DFT results

Task: estimate the LAK on r2SCAN geometries result for 4H-SiC (P63mc) with In on 0.781% of the Si sites (3.8×10²⁰ cm⁻³) (periodic array of neutral dopants, site beside 4 C (hexagonal), at the undoped r2SCAN lattice, site symmetry 3m, no spin-orbit coupling) (remark: not checked against measurements; another form is close in energy, and other methods may prefer it; its carriers are neither clearly free nor bound; the valence band edge is ill-defined).
Answer: theoretical mean energy of the minority-spin impurity band in the gap (above the valence band edge) 0.14 eV, theoretical bottom of the minority-spin impurity band in the gap (above the valence band edge) 0.04 eV, theoretical top of the minority-spin impurity band in the gap (above the valence band edge) 0.21 eV, filling of the minority-spin impurity band in the gap 29 %, share on In of the minority-spin impurity band in the gap 11 % and share on In's neighbors of the minority-spin impurity band in the gap 28 %

Task: estimate the TASK on r2SCAN geometries result for GaN (P63mc) with Hg on 1.39% of the Ga sites (6.1×10²⁰ cm⁻³) (periodic array of neutral dopants, at the undoped r2SCAN lattice, no spin-orbit coupling) (remark: not checked against measurements; its carriers are neither clearly free nor bound; the valence band edge is ill-defined).
Answer: theoretical mean energy of the minority-spin impurity band in the gap (above the valence band edge) 0.15 eV, theoretical bottom of the minority-spin impurity band in the gap (above the valence band edge) 0.07 eV, theoretical top of the minority-spin impurity band in the gap (above the valence band edge) 0.24 eV, filling of the minority-spin impurity band in the gap 52 %, share on Hg of the minority-spin impurity band in the gap 13 % and share on Hg's neighbors of the minority-spin impurity band in the gap 37 %

Q: What does HSE06 on r2SCAN geometries give for Ce-doped α-Ga2O3 (R-3c) with 3.12% of the Ga sites substituted (1.3×10²¹ cm⁻³) (non-SOC calculation, ordered array of neutral impurities, host at its undoped r2SCAN lattice constants) (remark: not checked against measurements; the valence band edge is ill-defined)?
A: The theoretical mean energy of the minority-spin impurity band in the gap (above the valence band edge) is 0.20 eV, the theoretical bottom of the minority-spin impurity band in the gap (above the valence band edge) is 0.05 eV, the theoretical top of the minority-spin impurity band in the gap (above the valence band edge) is 0.30 eV, the filling of the minority-spin impurity band in the gap is 100 %, the share on Ce of the minority-spin impurity band in the gap is 8 % and the share on Ce's neighbors of the minority-spin impurity band in the gap is 48 %.

Task: estimate the TASK on r2SCAN geometries result for 3C-SiC (space group F-43m) doped with 1.5×10²¹ cm⁻³ V occupying 3.12% of the C sites (non-SOC calculation, ordered array of charge-neutral dopants, undoped r2SCAN cell parameters, dopant point group 3m) (remark: not checked against measurements; the valence band edge is ill-defined).
Answer: theoretical mean energy of the minority-spin impurity band in the gap (above the valence band edge) 0.95 eV, theoretical bottom of the minority-spin impurity band in the gap (above the valence band edge) 0.75 eV, theoretical top of the minority-spin impurity band in the gap (above the valence band edge) 1.10 eV, filling of the minority-spin impurity band in the gap 100 %, share on V of the minority-spin impurity band in the gap 40 % and share on V's neighbors of the minority-spin impurity band in the gap 26 %

Task: estimate the LAK on r2SCAN+rVV10 geometries result for heavily N-doped γ-InSe (R3m), [N] = 5.3×10²⁰ cm⁻³ (3.12% of Se sites) (bulk layered crystal, periodic array of neutral dopants, site bound to 3 In within the top half of its layer (z axis), at the pristine r2SCAN+rVV10 lattice, dopant on a 3m site, spin-orbit coupling not included) (remark: not checked against measurements; another form is close in energy, and other methods may prefer it; its carriers are neither clearly free nor bound; the valence band edge is ill-defined).
Answer: theoretical mean energy of the minority-spin impurity band in the gap (above the valence band edge) 0.16 eV, theoretical bottom of the minority-spin impurity band in the gap (above the valence band edge) 0.06 eV, theoretical top of the minority-spin impurity band in the gap (above the valence band edge) 0.31 eV, filling of the minority-spin impurity band in the gap 2 %, share on N of the minority-spin impurity band in the gap 38 % and share on N's neighbors of the minority-spin impurity band in the gap 10 %

Q: What does TASK on r2SCAN geometries give for Pb-doped AlN (P63mc, 2.78% of Al sites substituted, 1.3×10²¹ cm⁻³) (non-SOC calculation, ordered array of neutral impurities, host at its undoped r2SCAN lattice constants) (remark: not checked against measurements)?
A: The theoretical mean energy of the minority-spin impurity band in the gap (above the valence band edge) is 3.66 eV, the theoretical bottom of the minority-spin impurity band in the gap (above the valence band edge) is 3.49 eV, the theoretical top of the minority-spin impurity band in the gap (above the valence band edge) is 3.75 eV, the filling of the minority-spin impurity band in the gap is 0.0 %, the share on Pb of the minority-spin impurity band in the gap is 36 % and the share on Pb's neighbors of the minority-spin impurity band in the gap is 53 %.